{"formula": "a-InGaZnO4 (low density, 4.75 g/cc)", "case": "nearest metal to an H on metal at an O vacancy holding one H (charge -1; with two electrons trapped on metals)", "xc": "LAK ΔSCF on r²SCAN geometries", "remark": "not checked against measurements; a learned potential made the glass; without the cell's charged background, about 0.2 eV higher per unit of positive charge; some sites may ionize in a larger cell; most sites are probably less stable than at charge +1", "core-level Zn 2p binding-energy shift (relative to its element's mean in the defect-free film, mean over 5 sites where that is Zn) [eV]": -0.16, "core-level Zn 2p binding-energy shift (relative to its element's mean in the defect-free film, lowest of 5 sites where that is Zn) [eV]": -0.80, "core-level Zn 2p binding-energy shift (relative to its element's mean in the defect-free film, highest of 5 sites where that is Zn) [eV]": 0.27}
{"formula": "amorphous Ga-Zn-O with Ga:Zn = 1:2", "case": "Zn atom (neighbours O at 1.91, 1.97 and 2.03 Å; H at 1.66 Å; nearest metal Zn at 2.83 Å; 1.66 Å from the defect) at an O vacancy holding one H (charge +1; as H on metal; the missing O was bonded to 4 Zn; nearest metals Zn at 1.7 Å, Zn at 1.9 Å, Zn at 2.1 Å, Zn at 2.4 Å and Zn at 3.4 Å)", "xc": "LAK ΔSCF on r²SCAN geometries", "remark": "not checked against measurements; a learned potential made the glass; without the cell's charged background, about 0.2 eV higher per unit of positive charge", "core-level Zn 2p binding-energy shift (relative to its element's mean in the defect-free film) [eV]": 0.49}
{"formula": "amorphous Ga-Zn-O with Ga:Zn = 1:5", "case": "Zn atom (with a share of the trapped electrons; neighbours O at 1.94, 2.02 and 2.06 Å; nearest metal Zn at 2.38 Å; 2.4 Å from the defect) at interstitial H (charge -1; as a hydroxyl; nearest metals Zn at 2.3 Å, Zn at 2.3 Å, Zn at 2.4 Å, Zn at 2.4 Å and Zn at 2.5 Å)", "xc": "LAK ΔSCF on r²SCAN geometries", "remark": "not checked against measurements; a learned potential made the glass; it may ionize in a larger cell; metals trap two of the electrons, and in HSE06 such forms are almost never as stable as charge +1; includes a lasting rearrangement of the glass; without the cell's charged background, about 0.2 eV higher per unit of positive charge", "core-level Zn 2p binding-energy shift (relative to its element's mean in the defect-free film) [eV]": -0.60}
{"formula": "amorphous In-Ga-Zn oxide (In:Ga:Zn = 5:1:6)", "case": "Zn atom (neighbours O at 1.94, 2.00 and 2.01 Å; H at 1.73 Å; nearest metal Zn at 2.99 Å; 1.73 Å from the defect) at an O vacancy holding two H (charge 0; as two H on metals; the missing O was bonded to 4 Zn; nearest metals Zn at 1.9 Å, Zn at 1.9 Å, Zn at 1.9 Å, Zn at 2.2 Å and Ga at 3.5 Å)", "xc": "r²SCAN ΔSCF", "remark": "not checked against measurements; a learned potential made the glass", "core-level Zn 2p binding-energy shift (relative to its element's mean in the defect-free film) [eV]": 0.25}
{"formula": "amorphous Ga-Zn-O with Ga:Zn = 5:1", "case": "Zn atom (neighbours O at 1.95, 1.97, 1.98 and 2.00 Å; nearest metal Ga at 3.16 Å), quenched structure 8, no defects", "xc": "LAK ΔSCF on r²SCAN geometries", "remark": "not checked against measurements; a learned potential made the glass", "core-level Zn 2p binding-energy shift (relative to its element's mean in the defect-free film) [eV]": -0.03}
{"formula": "amorphous In-Zn-O with In:Zn = 1:5", "case": "Zn atom (with a share of the trapped electrons; neighbours O at 1.96, 2.03 and 2.24 Å; nearest metal Zn at 2.52 Å; 1.94 Å from the defect) at an O vacancy holding one H (charge -1; as H on metal; the missing O was bonded to 1 In and 3 Zn; nearest metals Zn at 1.7 Å, Zn at 1.9 Å, In at 2.1 Å, Zn at 2.6 Å and Zn at 2.9 Å)", "xc": "LAK ΔSCF on r²SCAN geometries", "remark": "not checked against measurements; a learned potential made the glass; it may ionize in a larger cell; metals trap two of the electrons, and in HSE06 such forms are almost never as stable as charge +1; without the cell's charged background, about 0.2 eV higher per unit of positive charge", "core-level Zn 2p binding-energy shift (relative to its element's mean in the defect-free film) [eV]": -0.48}
{"formula": "amorphous In-Zn-O with In:Zn = 1:1", "case": "Zn atom (neighbours O at 1.85, 1.93 and 2.02 Å; H at 1.86 Å; nearest metal Zn at 2.84 Å; 1.86 Å from the defect) at an O vacancy holding one H (charge +1; as H on metal; the missing O was bonded to 1 In and 3 Zn; nearest metals In at 1.8 Å, Zn at 2.1 Å, Zn at 2.3 Å, Zn at 3.1 Å and Zn at 3.3 Å)", "xc": "HSE06 ΔSCF on r²SCAN geometries", "remark": "not checked against measurements; a learned potential made the glass; includes a lasting rearrangement of the glass; without the cell's charged background, about 0.2 eV higher per unit of positive charge", "core-level Zn 2p binding-energy shift (relative to its element's mean in the defect-free film) [eV]": 0.19}
{"formula": "amorphous indium gallium zinc oxide with an atomic ratio of In:Ga:Zn = 2:1:2", "case": "Zn atom (neighbours O at 1.98, 2.00 and 2.02 Å; H at 1.65 Å; nearest metal Ga at 2.94 Å; 1.65 Å from the defect) at an O vacancy holding one H (charge +1; as H on metal; the missing O was bonded to 1 Ga and 3 Zn; nearest metals Zn at 2.0 Å, Zn at 2.2 Å, Ga at 2.3 Å, Zn at 2.7 Å and Zn at 3.3 Å)", "xc": "r²SCAN ΔSCF", "remark": "not checked against measurements; a learned potential made the glass; without the cell's charged background, about 0.2 eV higher per unit of positive charge", "core-level Zn 2p binding-energy shift (relative to its element's mean in the defect-free film) [eV]": 0.13}
{"formula": "amorphous indium gallium zinc oxide with an atomic ratio of In:Ga:Zn = 1:1:2", "case": "Zn atom (with a share of the trapped electrons; neighbours O at 1.99, 2.02 and 2.13 Å; nearest metal Zn at 2.50 Å; 1.62 Å from the defect) at an O vacancy (charge 0; the missing O was bonded to 1 In and 2 Zn; nearest metals Zn at 1.6 Å, Zn at 1.6 Å, In at 2.1 Å, Zn at 2.8 Å and In at 3.0 Å)", "xc": "r²SCAN ΔSCF", "remark": "not checked against measurements; a learned potential made the glass", "core-level Zn 2p binding-energy shift (relative to its element's mean in the defect-free film) [eV]": -0.12}